First-principles data

HSE06 on r2SCAN geometries predicts that an In atom (bonded to 5 O; to 6 O without the defect; 2.20 Å from the defect) at an O vacancy (charge +2; the missing O was bonded to 1 In and 3 Zn; nearest metals Zn at 2.2 Å, In at 2.2 Å, Zn at 2.4 Å, Zn at 2.5 Å and Zn at 3.3 Å) in amorphous InGaZnO4 (remark: such values missed their lab check, which had only other elements; a learned potential made the glass; the sign means little, as η is near 1) has a QCC C_Q for In-115 of 154 MHz.
r²SCAN gives an O atom (bonded to 2 Ga and 1 Zn; 3.06 Å from the defect) at an O vacancy (charge 0; the missing O was bonded to 3 Ga; nearest metals Ga at 1.4 Å, Ga at 1.7 Å, Ga at 1.9 Å, Zn at 3.5 Å and Zn at 3.5 Å) in amorphous 1:3:2 indium-gallium-zinc oxide (remark: not checked against measurements; a learned potential made the glass; with the core hole its sign may differ) an initial-state O 1s core-level binding energy shift relative to the O average in the defect-free film of -0.04 eV and an initial-state O 1s core-level binding energy shift relative to the same atom in the defect-free structure of -0.32 eV.
r2SCAN+rVV10//rev-vdW-DF2 gives the reaction CN* → C* + N* on Si-terminated PtSi(011) (axes b < a < c) (remark: not checked against measurements; the surface itself rearranges) a reaction energy with each species adsorbed separately of 2.57 eV.
r2SCAN+rVV10//rev-vdW-DF2 gives the surface reaction BF3_ads → BF2_ads + F_ads on single-crystal Ir(211) (remark: not checked against measurements) a reaction energy with each species adsorbed separately of -0.06 eV.
ωB97M-V//r2SCAN+rVV10 gives the reaction Mg* + 2 F* + TMEDA(g) → Mg vacancy + MgF2(TMEDA)(g) (TMEDA = tetramethylethylenediamine) at a top Mg atom (originally bonded to 5 F) on MgF2 (110) (1.58 nm² cell) (remark: not checked against measurements) a net reaction energy per atom removed of 3.71 eV.
CCSD(T)//ωB97X-D3(BJ) gives the gas-phase dissociative electron attachment e⁻ + MgCl(SMe) → Mg(SMe) + Cl⁻ (remark: not checked against measurements) a thermodynamic threshold (T = 0 K) of 1.26 eV.
harmonic transition-state theory on r2SCAN+rVV10//rev-vdW-DF2 predicts that CCC* dissociation into C2* and C* on the Si-terminated NbSi2(10-12) surface (remark: the same calculation in rev-vdW-DF2 missed its lab check on barriers; the surface itself rearranges; the saddle has no imaginary mode on a rigid slab; the barrier may be too low, as DFT didn't follow the whole path) has a base-10 logarithm of the forward reaction rate constant in s⁻¹ at 200 °C of -9.8, a base-10 logarithm of the forward reaction rate constant in s⁻¹ at 300 °C of -5.8 and a base-10 logarithm of the forward reaction rate constant in s⁻¹ at 400 °C of -3.0.
ωB97X-D3(BJ) gives gaseous GaH⁻ (doublet, anion of: gallium monohydride) (remark: more diffuse functions might bind the anion more) a R_Ga–H of 1.710 Å.
optB86b-vdW gives a parallel bilayer of CdI2-type ZnCl2 on H-MoTe2 in AbA BcA stacking (sites lettered from the bottom, anions in capitals, strained to a common lattice) (remark: not checked against measurements; sensitive to the choice of valence shells) an interlayer spacing d (between the facing atomic planes) of 3.356 Å.
scalar-relativistic Hartree-Fock predicts that a single gas-phase pair of neutral Mo and Ta atoms (lowest electronic state found, relative to the separate atoms) (remark: not checked against measurements; lacks spin-orbit coupling, which matters here) has an energy relative to the separated atoms at R = 1.1 Å of 131.9 eV, an energy relative to the separated atoms at R = 1.2 Å of 80.53 eV, an energy relative to the separated atoms at R = 1.3 Å of 49.14 eV, an energy relative to the separated atoms at R = 1.4 Å of 29.87 eV, an energy relative to the separated atoms at R = 1.5 Å of 18.31 eV and an energy relative to the separated atoms at R = 1.6 Å of 11.60 eV.
DD-r2SCAN predicts that N on P's site next to a vacancy of P in zinc-blende GaP in F-43m (in its lowest form at each charge) (remark: not checked against measurements) has a (+1/−1) CTL above the VBM of 1.10 eV, a d(ET − EV)/dp, +1/-1 level of -41 meV/GPa and a pressure coefficient of the energy separation from the (+1/-1) level up to the CBM of 23 meV/GPa.
r2SCAN-D4//ωB97X-D3(BJ) predicts that the gas-phase protolysis Ni(CH2CHCH2)Cp + HI → NiCpI + CH3CHCH2 (remark: the same calculation in ωB97M-V missed its lab check on activation energies) has a transition-state enthalpy relative to the separated reactants at 298 K for the triplet pathway of 85.7 kJ/mol.
HISS gives P_N in beta-silicon nitride in P63/m, #176 (on the N site with 3 Si neighbours at a mean 1.74 Å, net spin 1 μB at charge -1 and 0 μB at charge -2, in a metastable form at charge -2) (remark: one charge is never the lowest (negative U); such values missed their lab check) an emission linewidth at 0 K for hole capture by the -2 charge state of 0.81 eV.
a mean-field microkinetic model on RPBE//rev-vdW-DF2 (worse than guessing on published processes) predicts that thermal ALD of TiSi2 on Si-terminated C54-TiSi2(111) from Ti(N(CH3)2)2Cl2, then Si3H8 (doses: 10 Pa for 2 s then 100 Pa for 10 s, with 5 s purges) (remark: this model missed its lab check; growth from the precursor alone may be false; the model has no sink for the precursor's carbon, so any that stays limits growth; some by-products' volatility is assumed; saturation is unsure, as dense layers rebuild the surface; no growth of TiSi2; that may be false, as this functional puts deposition too far uphill) has a net Si GPC at 100 °C of 0.00 atoms/nm², a net Ti GPC at 100 °C of 0.00 atoms/nm², a net Si GPC at 200 °C of 0.00 atoms/nm², a net Ti GPC at 200 °C of 0.00 atoms/nm², a net Si GPC at 300 °C of 0.00 atoms/nm² and a net Ti GPC at 300 °C of 0.00 atoms/nm².
GGA-PBEsol gives perovskite SrTiO3 with 4 Ca for Sr in 8 formula units (one quasi-random cell, (001) film at -3% biaxial strain, space group P42mc, pseudocubic axes a ≤ b, single domain at 0 K and fixed strain) (remark: the same calculation in r2SCAN+rVV10 missed its lab check; the perovskite cell's tilts and polarity may come from its cation order; for one orientation of the dopants; the cell is polar, so this may be a frozen ferroelectric's response; omits the quantum motion that keeps real SrTiO3 non-polar) a large-signal out-of-plane permittivity over ±1 MV/cm of 27.0, an induced polarization along the film normal at E = 1 MV/cm (stiffer bias polarity) of 2.25 μC/cm² and a capacitive energy density at 1 MV/cm (E ⊥ film plane, stiffer bias direction) of 1.12 J/cm³.
LC-ωPBE-D3(BJ)/SMD//B3LYP-D4 gives aqueous Ge-Sn scission with HF2⁻ as the etching species (GeH3-SnH3 cluster for GeSn) (3 further explicit waters, etchant at 1 mol/L, direct path with no adduct) (remark: this method missed its lab check; no saddle was found, so a constrained structure stands in for it) a G(TS1) − G(separated reactants) for Ge-F formation and Ge-Sn cleavage at 25 °C of 141.7 kJ/mol and a Gibbs free energy of TS2 (Ge–O bond formation) relative to the separated reactants at 25 °C of 141.5 kJ/mol.